Computed values

formula & symmetry & method & bulk modulus [GPa] \\
\hline
Al3Pt17Fe10 & C2 & r²SCAN & 217 \\
TiScCN & P4/nmm & r²SCAN & 232 \\
PdFe & P4/nmm & r²SCAN & 172 \\
CsGaTiGeO6 & C2 & r²SCAN & 13 \\